DFT results

At the DFT-r2SCAN level, IrN in F-43m shows a formation enthalpy of 0.75 eV per atom.
At the r2SCAN, fully quasi-harmonic level, LiNbTe2 in P63/mmc shows an orientationally averaged coefficient of linear thermal expansion α_L at 300 K from fully quasiharmonic r²SCAN calculations of 17.9 ppm/K.